## PtNiGe₂ (space group Pmc2₁)
DFT (PBEsol) results
resistivity at 300 K: 18.5 μΩ cm

## Ta₅VPd₄ (space group Cmmm)
DFT (PBEsol) results
remark: doubtful: it relaxed to a cell whose proportions differ from the given one's by over 8%
bulk modulus: 215 GPa

## B₂NP (space group R3m), +3% biaxial strain in the (10-10) plane
HSE06 hybrid DFT results
calculated band gap: 0.74 eV

## Zn₂Cd₄SeTe₅ (space group P3m1), +3% biaxial strain in the (0001) plane, other dimensions held
Stillinger-Weber (force field) results
remark: without LO-TO splitting
top optical phonon: 274 cm⁻¹

## YSc₃O₆ (space group R3̄)
HSE06 hybrid DFT results
calculated band gap: 5.93 eV

## MgHg2Zn3S6 (space group P3m1), at 1 GPa
HSE06 hybrid DFT results
change in volume: -1.482 %

## ScRhCoCd (space group Imm2)
HSE12s results
calculated band gap: 0.00 eV

## Nb₂VZn (space group P4/mmm)
DFT (PBEsol) results
volume: 15.4 Å³ per atom

## LaYSc₂Au₄Al₄ (space group C2/m)
DFT (PBEsol) results
volume: 20.1 Å³ per atom

## Pt₄NiAu (space group P4/mmm)
r2SCAN meta-GGA results
remark: doubtful
volume: 14.9 Å³ per atom

## Cd₃SSeTe (space group Imm2)
DFT (PBEsol) results
volume: 28.8 Å³ per atom

## AlIn3P2AsSb (space group P1), +2% uniaxial strain along [010]
MACE-MPA-0+D3(BJ) (machine-learned potential) results
lowest optical phonon at the zone centre (negative if imaginary): 59.50 cm⁻¹

## Nb2Ag (space group I4/mcm)
HSE06 hybrid DFT results
calculated band gap: 0.00 eV

## BaS₃ (space group Aea2), -2.4% uniaxial strain along [010]
DFT (PBEsol) results
remark: without LO-TO splitting
top optical phonon: 470 cm⁻¹

## MnCo2Al (space group Fm-3m), -0.8% biaxial strain in the (001) plane
HSE06 hybrid DFT results
remark: doubtful
lowest optical phonon at the zone centre (negative if imaginary): 176.6 cm⁻¹

## ordered AgGa₀.₅Al₀.₅O₂ (space group P6̄m2)
HSE06 hybrid DFT results
calculated band gap: 2.34 eV

## B₄PAs₂Sb (space group R3m)
HSE06 hybrid DFT results
calculated band gap: 1.14 eV

## Zn₂TiO₄ (space group Fd3̄m)
DFT (PBEsol) results
lowest optical phonon at the zone centre (negative if imaginary): 104.9 cm⁻¹
mean lattice thermal conductivity at 300 K: 9.028 W/(m K)
mean lattice thermal conductivity at 300 K with a single isotope of each element: 9.135 W/(m K)

## B₃N₂Sb (space group P3m1)
DFT (PBEsol) results
volume: 9.9 Å³ per atom

## In3Al2As5 (space group R3m), at 1 GPa
DFT (PBEsol) results
lowest optical phonon at the zone centre (negative if imaginary): 32.31 cm⁻¹

## Ti4AsN2S (space group P-6m2)
DFT (PBEsol) results
energy of formation: -1.61 eV per atom

## Co₂TiSi₂ (space group I4/mmm)
r2SCAN meta-GGA results
volume: 12.6 Å³ per atom

## CdSnSe (space group P3m1)
HSE06 hybrid DFT results
elastic Debye temperature: 184.7 K

## Mg2CdZnTe4 (space group P-4m2), +1% biaxial strain in the (110) plane
r2SCAN meta-GGA results
volume: 33.0 Å³ per atom